Simulation summary

fluorinated monoclinic ZrO2(-111), with 18.0 F per nm², reaction Zr* + 4 F* + 4 C2H6(g) → Zr vacancy + Zr(C2H5)4(g) + 4 HF(g) at a top Zr atom (originally bonded to 6 F; already out on the surface, 6.4 Å from its lattice site), in a rebuilt form of the surface, 1.33 nm² cell
functional: ωB97M-V//r2SCAN+rVV10
remark: r2SCAN+rVV10 missed its lab check on which materials etch; the surface has many rebuilt forms, and lower ones may exist; the surface is metastable, as it has a lower form
overall reaction energy, normalized per atom removed: 12.72 eV

β-Si₃N₄(101̄0) with surface group densities of 4.5 nm⁻² for NH₂ and 4.5 nm⁻² for NH, etch step (*N)3SiF + HCl(g) → (*N)2SiClF + *NH (HCl breaking the Si-N back bond), 1.32 nm² surface cell
functional: transition-state theory on RPBE//r2SCAN+rVV10
remark: r2SCAN+rVV10 missed its lab check on barriers; a higher saddle may lie on the way; a proton is already shared or passed in the adsorbed state
decadic logarithm of the barrier-crossing rate constant in s⁻¹ from the adsorbed state at 25 °C: -22.4
decadic logarithm of the barrier-crossing rate constant in s⁻¹ from the adsorbed state at 250 °C: -7.4
decadic logarithm of the barrier-crossing rate constant in s⁻¹ from the adsorbed state at 600 °C: 0.6

hydroxylated α-Al₂O₃(0001) (15.3 bridging OH/nm²), band of the bend of OH bonded to two Al (the highest in wavenumber of 3 such; one mode per cell) at the reacting site after the step O-H* + (O)2MoF4* → (O)3MoF3* + HF (earlier: MoF6 binds at O-H and loses F as HF, then the grafted group loses F as HF to another O-H), cell area 1.4 nm²
functional: rev-vdW-DF2
remark: not checked against measurements; the product may have lower forms
IR intensity per cell with the field normal to the surface: 6.2 km/mol

wurtzite GaN [P63mc], Fe on Ga's site next to P on N's site, charge +1, spin 2, about C3v symmetry, nucleus: P with 1 Fe at 2.22 Å and 3 Ga at 2.26 Å, part of the defect, 2.22 Å from the atom with the most spin
functional: r2SCAN on HSE06 geometries
remark: may be spin-contaminated; the isotropic part lacks core polarization
³¹P isotropic hyperfine interaction a_iso: -3.27 MHz
anisotropic part of the ³¹P hyperfine tensor, (A∥ − a_iso)/2: -19.5 MHz

monoclinic hafnium oxide, Si dopant on a Hf site complexed with a Si dopant on a Hf site, charge +1, spin 1/2, about C1 symmetry, nucleus: Si with 4 O at 1.65 to 1.71 Å, part of the defect, 3.2 Å from the atom with the most spin
functional: DD-PBE0 on HSE06 geometries
remark: the isotropic part lacks core polarization
²⁹Si isotropic hf coupling (Axx + Ayy + Azz)/3: 0.21 MHz
anisotropic HF interaction constant b for ²⁹Si (defined by A∥ = a + 2b): -0.28 MHz

a-InGaZnO (In:Ga:Zn = 3:2:1), O atom (neighbours Ga at 1.92 Å (which has 5 O), In at 2.17 Å (6 O), In at 2.20 Å (5 O), In at 2.32 Å (5 O)), defect-free quenched configuration #1, spectral broadening 1 eV, measured ZnO peak used as the energy calibration standard
functional: r2SCAN with a full core hole
remark: such values missed their lab check; a learned potential made the glass
O K-edge absorption onset at a cross section of 0.25 Mb: 532.04 eV
intensity-weighted mean energy of the O K-edge absorption (528–548 eV): 538.43 eV
photon energy of the 1st of 2 absorption maxima at the oxygen K edge: 533.6 eV
position of the 2nd of 2 oxygen K-edge absorption peaks: 538.3 eV

C-type yttrium oxide, migration of the Ru interstitial, path: the lowest for long-range travel, charge +2
functional: PBEsol
remark: a change of spin could lower the barrier; not checked against measurements
migration energy barrier: 3.38 eV
migration volume ΔVm = ∂Em/∂P: 2.5 Å3

(La, Na) co-doped Ruddlesden-Popper Sr₄Ti₃O₁₀ (2 La and 2 Na on Sr sites per 2 formula units), lowest arrangement found, stress-free, space group Pc, the ideal Ruddlesden-Popper cell's axes a ≤ b
functional: r2SCAN+rVV10
remark: this method missed its lab check; the Ruddlesden-Popper cell can't hold tilts that may lower it; the cell is polar, so this may be a frozen ferroelectric's response; its symmetry isn't settled; its force constants are noisier than usual
a-axis soft-mode frequency: 134 cm-1
wavenumber of the soft transverse optical phonon polarised along b: 134 cm-1
polar soft-mode frequency ωSM along c: 231 cm-1
soft-mode fraction of the ionic dielectric constant along a: 0.17
b-axis soft-mode contribution normalized to the b-axis ionic dielectric constant: 0.17
soft-mode fraction of the ionic dielectric constant along c: 0.12

dimerized Si(100)-(2×1) with one terminal Si-H bond per dimer atom, etch step (*Si)2(*SiH)SiH + OH(g) → (*Si)2(*SiH)Si• + H2O(g) (OH• taking H), 1.18 nm² surface cell
functional: r2SCAN+rVV10
zero-point contribution to ΔE_rxn from separated reactants to separated products: 0.13 eV

baddeleyite (zirconia), F dopant on an O site complexed with a N dopant on an O site, charge +1, spin 1/2, on the O site with 3 Zr at a mean 2.09 Å and the O site with 3 Zr at a mean 2.09 Å, about C1 symmetry, nucleus: O with 3 Zr at 2.04 to 2.18 Å, 2.73 Å from the atom with the most spin
functional: HSE06
remark: this charge is never the stable one; the sign means little, as η is near 1
¹⁷O NQCC: -0.78 MHz
η_EFG: 0.90

amorphous In2O3, O atom (neighbours In at 2.15 Å (which has 5 O), In at 2.16 Å (6 O), In at 2.16 Å (6 O), In at 2.33 Å (6 O); 2.38 Å from the defect) at interstitial H (charge -1; as H on metal; nearest metals In at 1.7 Å, In at 2.2 Å, In at 2.6 Å, In at 2.8 Å and In at 2.9 Å)
functional: HSE06 on r2SCAN geometries
remark: such values missed their lab check; a learned potential made the glass; usually not the lowest form at this charge
¹⁷O NMR quadrupolar coupling parameter C_Q: 2.51 MHz
quadrupolar asymmetry: 0.76

h-boron nitride [P6₃/mmc], B antisite on the N site complexed with a C dopant on a N site, at the measured lattice, charge +1, atom: N with 3 B at 1.45 to 1.49 Å, 2.8 Å from the defect
functional: PBEsol ΔSCF on r2SCAN geometries
remark: such values missed their lab check
N 1s core-level binding energy shift from the defect-free crystal: 1.18 eV

zirconium disilicide (ZrSi₂) [Cmcm], Zr interstitial
functional: r²SCAN
remark: not checked against measurements; a lower path may exist
activation volume for migration along the a axis: -9.3 Å3
harmonic transition state theory (hTST) attempt frequency for jumps along a: 110 THz

the reaction RhCl(CO)2* → Rh(CO)2* + Cl* on Rh(111) precovered with 15.9 Zn per nm², 1.01 nm² cell
functional: rev-vdW-DF2
breaking Rh-Cl bond distance at the TS: 3.29 Å
imaginary frequency of the transition state (magnitude, rigid slab): 24 cm-1
total net Bader charge of the adsorbed species in the TS geometry: -0.90 e
ZPE(TS) − ZPE(reactant state): -0.01 eV

the gas-phase reaction CH3C(CH3)NCHCH2 → CH3C(CH3)NH + C2H2
functional: r2SCAN-D4//PBE0-D3(BJ)
remark: not checked against measurements
reaction enthalpy ΔrH at T = 298 K: 164.1 kJ/mol

amorphous SiO2 of ordinary density, built by bond switching, reaction Si-O + H2 → Si-H + H-O of one molecule with one Si-O bond, at one 1.62 Å bond picked for a low transition state, with the attacked Si bonded to 4 O, and the leaving O to 2 Si at an angle of 122° to the bond, with the molecule beside it, before it reacts
functional: r2SCAN+rVV10
remark: the glass is a bond-switching model
Si–O distance for the scissile bond (attacked to departing atom): 1.62 Å
separation between the Si under attack and the incoming molecule's attacking H: 3.62 Å
distance of the transferred hydrogen from the incoming molecule's attacking hydrogen: 0.75 Å
distance between the leaving O and the transferred H: 2.74 Å